r2SCAN+rVV10 with HSE06 band edges predicts that the Sc₂Si₂O₇ (111)–CuAu (101) interface has an electron barrier of 2.26 eV.
r2SCAN+rVV10 with HSE06 band edges predicts that the hexagonal NiSb (0001)/cuprite Cu₂O (111) interface (remark: this method failed a lab check: a barrier's change between two metals on one substrate) has an electron barrier of 0.947 eV and a hole barrier of 1.01 eV.
r2SCAN+rVV10 with HSE06 band edges predicts that the fcc Pt (111)/cubic SrTe (100) interface (remark: this method failed a lab check: a barrier's change between two metals on one substrate) has an electron barrier of 1.00 eV and a hole barrier of 1.19 eV.
r2SCAN+rVV10 with HSE06 band edges predicts that Fm-3m ThSe(100) on F-43m CdS(100) (remark: this method failed a lab check: a barrier's change between two metals on one substrate) has an electron barrier of -0.394 eV and a hole barrier of 2.50 eV.
r2SCAN+rVV10 with HSE06 band edges predicts that the δ-NbN (100)/β-Lu₂Si₂O₇ (110) interface (remark: this method failed a lab check: a barrier's change between two metals on one substrate) has an electron barrier of 1.88 eV and a hole barrier of 4.84 eV.
r2SCAN+rVV10 with HSE06 band edges gives Fm-3m TiN(100) on P21/c NdCuS2(110) (remark: this method failed a lab check: a barrier's change between two metals on one substrate; 4f levels left out) an electron barrier of 0.319 eV and a hole barrier of 1.75 eV.
r2SCAN+rVV10 with HSE06 band edges gives the cubic YB₆ (111)/tetragonal AgAlS₂ (103) interface (remark: this method failed a lab check: a barrier's change between two metals on one substrate) an electron barrier of 1.19 eV and a hole barrier of 2.01 eV.
r2SCAN+rVV10 with HSE06 band edges predicts that the hexagonal Ti (10-10)/orthorhombic Sn₂S₃ (001) interface (remark: this method failed a lab check: a barrier's change between two metals on one substrate) has an electron barrier of 0.185 eV and a hole barrier of 1.04 eV.
r2SCAN+rVV10 with HSE06 band edges gives the fcc Ag (100)/cubic FeSi (110) interface, lattice match 3 (remark: this method failed a lab check: a barrier's change between two metals on one substrate) an electron barrier of 0.794 eV and a hole barrier of 0.661 eV.
r2SCAN+rVV10 with HSE06 band edges predicts that the orthorhombic ScGe₂ (010)/hexagonal BeO (10-10) interface (remark: this method failed a lab check: a barrier's change between two metals on one substrate) has an electron barrier of 3.97 eV and a hole barrier of 5.63 eV.
r2SCAN with HSE06 band edges gives a Cu/ZnS (001) Schottky contact (remark: this method failed a lab check: a barrier's change between two contacts on one III–V crystal; this method failed a lab check: a barrier's change between two nitrides or other such compounds on Si or Ge) an electron barrier of 1.45 eV and a hole barrier of 1.91 eV. Experiment gives Cu on ZnS a Schottky barrier for electrons of 1.75 eV (300 K, vacuum cleaved, photoresponse).
r2SCAN+rVV10 with HSE06 band edges predicts that the bcc Nb (111)/triclinic In₄Sn₃O₁₂ (001) interface (remark: this method failed a lab check: a barrier's change between two metals on one substrate) has an electron barrier of -0.805 eV and a hole barrier of 3.58 eV.
r2SCAN+rVV10 with HSE06 band edges predicts that Fm-3m CoSi2(110) on P63mc AlN(11-20) (remark: this method failed a lab check: a barrier's change between two metals on one substrate) has an electron barrier of 2.52 eV and a hole barrier of 3.13 eV.
r2SCAN+rVV10 with HSE06 band edges gives the fcc Ag (111)/orthorhombic Rb₂S₃ (110) interface (remark: this method failed a lab check: a barrier's change between two metals on one substrate) an electron barrier of 1.15 eV and a hole barrier of 1.24 eV.
r2SCAN with HSE06 band edges gives C49-TiSi2 on AlAs(110) (remark: this method failed a lab check: a barrier's change between two contacts on one III–V crystal; this method failed a lab check: a barrier's change between two nitrides or other such compounds on Si or Ge) an electron barrier of 0.647 eV and a hole barrier of 1.35 eV.
r2SCAN+rVV10 with HSE06 band edges predicts that the CsCl-type PrHg (100)/rock-salt LiF (100) interface (remark: this method failed a lab check: a barrier's change between two metals on one substrate; 4f levels left out) has an electron barrier of 3.58 eV and a hole barrier of 8.27 eV.